Q: What does DD-RSH-CAM+SOC give for neutral cadmium on the zinc site (CdZn) (site 3 of 3) in Cd3Hg2S8Zn3 (P3m1) (48-atom cell)?
A: The calculated widest DOS gap near the Fermi level EF is 1.994 eV and the calculated electronic gap between occupied and empty levels is 1.994 eV.

Q: What does r2SCAN50 give for tin at the silicon position (SnSi) (site 3 of 5) in Ge2Si5 (C2/m) (1 in 30)?
A: The calculated widest DOS gap near the Fermi level EF is 3.131 eV and the calculated electronic gap between occupied and empty levels is 3.131 eV.

Task: estimate the r2SCAN0 result for phosphorus at the oxygen position (PO) (site 3 of 3) in HfMgO6Y2 (P21/c) (1 in 24) (remark: doubtful).
Answer: calculated widest DOS gap near the Fermi level EF 2.849 eV

Task: estimate the WC result for neutral magnesium on the manganese site (MgMn) in Mg3MnN3 (P3) (42-atom cell).
Answer: calculated widest DOS gap near the Fermi level EF 0.628 eV and calculated electronic gap between occupied and empty levels 0.000 eV